monoclinic Sr$_{2}$ZnSbN(10$\bar{1}$) surface (space group P2$_{1}$/m, No. 11), top layer Sb, then Sr by r2SCAN+rVV10 → computed E$_{g}$,surf 0.22 eV
monoclinic LaSe$_{2}$(001) surface (space group P2$_{1}$/c, No. 14), top layer LaSe$_{2}$, then LaSe$_{2}$, LaSe$_{2}$, LaSe$_{2}$ and LaSe by r2SCAN+rVV10 → computed E$_{g}$,surf 0.44 eV
tetragonal AgTaF$_{6}$(001) surface (space group P4$_{2}$/mcm, No. 132), top layer a half layer of Ag, then 2 F by DFT-r2SCAN → computed E$_{g}$,surf 3.96 eV
tetragonal MgV$_{2}$O$_{4}$(101) surface (space group I4$_{1}$/a, No. 88), top layer a half layer of V, then Mg by r2SCAN+U → computed E$_{g}$,surf 0.78 eV
Ti8O15 (space group P-1), (1-20) surface, ending in half a plane of O over O, O, half a plane of O and 2 O by r2SCAN+U → computed E$_{g}$,surf 0.61 eV
Ca5SnTe6 (space group C2/m), (131) surface, ending in Ca5SnTe6 over Ca5SnTe6 by r2SCAN+rVV10 → computed E$_{g}$,surf 1.92 eV
monoclinic Sb$_{2}$Se$_{3}$(20$\bar{1}$) surface (space group C2/m, No. 12), top layer SbSe, then Se and Sb by r2SCAN+rVV10 → computed E$_{g}$,surf 0.60 eV
ZnBe2S3 (space group Fdd2), (010) surface, ending in ZnBeS2 over S by DFT-r2SCAN → computed E$_{g}$,surf 3.43 eV
beta-TeO$_{3}$(01$\bar{1}$2) surface, top layer a half layer of O, then O and Te by DFT-r2SCAN → computed E$_{g}$,surf 0.67 eV
monoclinic RbCrV$_{2}$O$_{7}$(100) surface (space group P2/c, No. 13), top layer a half layer of Rb, then O by r2SCAN+U → computed E$_{g}$,surf 1.87 eV
monoclinic La$_{2}$Si$_{2}$O$_{7}$(110) surface (space group C2/m, No. 12), top layer 2 O, then La by DFT-r2SCAN → computed E$_{g}$,surf 4.44 eV
hexagonal Pr$_{3}$WO$_{6}$(BO$_{3}$) (space group P6$_{3}$, No. 173), (11$\bar{2}$0)-oriented surface, top layer Pr, then Pr and 2 O by DFT-r2SCAN (remark: 4f levels left out) → computed E$_{g}$,surf 3.63 eV
orthorhombic CaYCuSe$_{3}$(010) surface (space group Cmcm, No. 63), top layer Ca, then 2 Se by DFT-r2SCAN → computed E$_{g}$,surf 1.10 eV
monoclinic ordered ZnTe$_{0.5}$S$_{0.5}$(010) surface (space group Cm, No. 8), top layer Zn$_{2}$TeS, then Zn$_{2}$TeS by DFT-r2SCAN → computed E$_{g}$,surf 1.62 eV
triclinic RbZn$_{2}$(HPO$_{4}$)(PO$_{4}$) (space group P$\bar{1}$, No. 2), (001)-oriented surface, top layer H, then O and PO by DFT-r2SCAN → computed E$_{g}$,surf 4.66 eV
rock-salt CaSe(210) surface, top layer CaSe, then CaSe by r2SCAN+rVV10 → computed E$_{g}$,surf 2.45 eV